First-principles data

crystal	space group	case	method	remark	result
diphosphorus triselenide	-	2D form, -1% in-plane uniaxial strain perpendicular to the shortest lattice vector	GGA-PBEsol	-	cell parameter a 4.286 Å; cell length b 11.32 Å; mean nearest-neighbor separation 2.285 Å; geometric thickness (center to center of the outermost atoms) 2.765 Å; d_min(P–first shell) 2.278 Å; longest P–X distance (X = first-shell neighbor) 2.313 Å
cubic perovskite strontium hafnium sulfide	-	-	GGA-PBE	-	bulk modulus 79 GPa
Zr2HfSe6	P-3m1	-	SevenNet-0 (machine-learned potential)	-	formation energy -1.2 eV atom⁻¹
Hf3Nb3C4	P3m1	at 12 GPa	GGA-PBEsol	-	DOS near E_F (about ±0.2 eV) 0.523 states/eV per atom
PbSiGe2	F-43m	-	GGA-PBE	-	DOS near E_F (about ±0.4 eV) 0.175 states/eV per atom; ΔE relative to the P-4m2 configuration 18.10 meV per atom; VRH shear modulus G 28.21 GPa; E_VRH 70.39 GPa; maximum phonon frequency at Γ (simulation cell) 330.8 cm-1; Poisson's ratio (Voigt–Reuss–Hill average) 0.248
PbSi5C6	P3m1	-	LDA	-	V/N 11 Å³/atom
CrMn2Se3	C2/m	-	WC	doubtful: it includes the strain energy of another functional's geometry	formation energy -0.4 eV atom⁻¹
gamma-MoNi3	-	-	LDA	doubtful: it includes the strain energy of another functional's geometry	formation energy -0.1 eV atom⁻¹
Rb4GeS4	P-43m	biaxially strained by -4.5% in the (001) plane, cell otherwise fixed	GGA-PBEsol	-	mean nearest-neighbor separation 2.664 Å; d_min(Ge–first shell) 2.229 Å; longest Ge–X distance (X = first-shell neighbor) 2.229 Å
LaScGa2O6	I-42m	-	HSE06	-	calculated band-gap energy 4.8 eV
HgCaOSe	P3m1	-	GGA-PBEsol	doubtful: the gap is so narrow that the bands may be inverted	hole effective mass (harmonic mean over directions) 0.145 mₑ
YHfZr3AlN2	P3m1	at 15 GPa	LDA+SOC	-	electronic DOS g(E_F) 0.522 states/eV per atom